Calculated properties

Formula & Symmetry & System & Theory & Result \\
\hline
α-lithium nitridoborate & - & p-type carriers & r²SCAN + spin-orbit coupling & Seebeck coefficient at 600 K (doping 1e+18 per cm³) 748 μV/K; Seebeck coefficient at 600 K (doping 1e+19 per cm³) 550 μV/K; Seebeck coefficient at 600 K (doping 1e+20 per cm³) 351 μV/K; Seebeck coefficient at 600 K (doping 1e+21 per cm³) 155 μV/K \\
monoclinic V$_{2}$NaKO$_{6}$ & C2/c, no. 15 & at 300 K & r²SCAN & lattice thermal conductivity (a) 1.6 W/(m K); lattice thermal conductivity (b) 1.3 W/(m K); lattice thermal conductivity (c) 2.7 W/(m K) \\
RbZnP3O9 & R32 & - & r²SCAN & calculated least direct gap 5.82 eV \\
calcium ferrite-type magnesium aluminum oxide & - & at 600 K & r²SCAN & frequency below which heat is carried (50%) 163 cm-1; frequency below which heat is carried (90%) 462 cm-1 \\